Calculated properties

compound & space group & system & functional & remark & result \\
\hline
CrSe2 & - & isolated sheet, two layers, parallel, Se over Cr & LDA & - & magnetic moment 0.71 μB per atom \\
PtPdSi2 & P21/m & - & MACE-MPA-0 (machine-learned potential) & - & V/N 15.0 Å³/atom \\
NbWRe & Cmme & 2 + 2 superlattice & r2SCAN & - & density ρ 15.90 g/cm3; mean distance to the closest neighbouring atom 2.715 Å; a 4.510 Å; lattice parameter b 13.49 Å; unit-cell parameter c 6.357 Å; mean separation ⟨d⟩ between tungsten and its 8 closest neighbors 2.755 Å \\
Al2GeI2 & - & isolated sheet, two layers, turned 180°, I over I & PBE+D3(BJ) & - & computed energy band gap 0.00 eV \\
CdInAlS4 & - & sheet, two layers, turned 180°, S over S & RPBE+D3 & doubtful & IP 4.98 eV \\
HfGeSi & F222 & - & PBE & - & density of states N(E) averaged over approximately E_F ± 0.4 eV 0.324 states/eV per atom \\
BaCaNb2O6 & Amm2 & - & PBEsol & - & V/N 13.1 Å³/atom \\
Ni2SeS & P-6m2 & 1 + 1 superlattice & PBE & - & density ρ 6.559 g/cm3; mean distance to the closest neighbouring atom 2.428 Å; a 3.570 Å; unit-cell parameter c 5.241 Å; mean separation ⟨d⟩ between sulfur and its 6 closest neighbors 2.414 Å; mean separation ⟨d⟩ between selenium and its 6 closest neighbors 2.471 Å \\
AgAuTl2O4 & P-6m2 & - & PBEsol & - & V/N 16.2 Å³/atom \\
PtNiGe2 & Pmc21 & - & PBEsol & doubtful: it includes the strain energy of another functional's geometry & heat of formation -0.44 eV atom⁻¹ \\
Pt2CuAl & P4/mmm & - & PET-OMAD-S (machine-learned potential) & - & V/N 13.6 Å³/atom \\
Fe2Pt3PdNi2 & Pmm2 & - & PBEsol & - & density of states N(E) averaged over approximately E_F ± 0.4 eV 0.938 states/eV per atom; spin polarisation of the electronic states near the Fermi level -47.01 %; largest local spin magnetic moment μ_spin 3.222 μ_B \\